Computed values

With ωB97M-V/SMD//B3LYP-D4 with no outer waters, we obtain for aqueous [Ru(C10H12N2O8)(OH)]²⁻ (octahedral, doublet, ligand bound by 2 amine N and 3 carboxyl O; ligand, in any protonation state: ethylenediaminetetraacetate) a q_IAO(Ru) of 1.22 e, an intrinsic atomic orbital charge on the ethylenediaminetetraacetate ligand of -2.65 e, a partial charge on the hydroxide ligand from intrinsic atomic orbital analysis of -0.56 e, a max q_IAO(H) of 0.374 e and a spin population at the Ru center of 0.88.